RhAgCu5Al in Pmm2, +1.12% shear strain between [010] and [001] by DFT (PBEsol) => average DOS within approximately ±0.2 eV of the Fermi level 0.406 states/eV per atom, strain-induced change in total energy 0.255 meV atom⁻¹, stress in shear 0.573 GPa
CuCo2Hf4 in No. 166, uniaxial [0001] strain of -1.2% by DFT (PBEsol) => average DOS within approximately ±0.2 eV of the Fermi level 1.024 states/eV per atom, strain-induced change in total energy 0.881 meV atom⁻¹, uniaxial tensile stress (negative in compression) -1.293 GPa
orthorhombic iron tetraboride, (001) plane strained biaxially by +1.5% by M11-L => average DOS within approximately ±0.2 eV of the Fermi level 0.340 states/eV per atom
L12 PdCu3 in Pm-3m by N12-SX => average DOS within approximately ±0.2 eV of the Fermi level 0.300 states/eV per atom, avg. Fermi velocity vF 8.368 10⁵ m/s
W2Ti2C3 in No. 166 by r2SCAN+D3(BJ) => average DOS within approximately ±0.2 eV of the Fermi level 0.482 states/eV per atom
TiZrBi in P4/nmm, on the lattice of ScZrBi by optB86b-vdW+U+SOC => average DOS within approximately ±0.2 eV of the Fermi level 1.460 states/eV per atom
CuMnTi4 in No. 123 by DFT (LDA) => average DOS within approximately ±0.2 eV of the Fermi level 1.346 states/eV per atom
MoTi2Zr2C4 in No. 8, (001) plane strained biaxially by -4.5%, remaining dimensions unchanged by DFT (PBEsol) => average DOS within approximately ±0.2 eV of the Fermi level 0.427 states/eV per atom, strain-induced change in total energy 94.46 meV atom⁻¹, average in-plane stress (σxx + σyy)/2 (tensile > 0) -30.37 GPa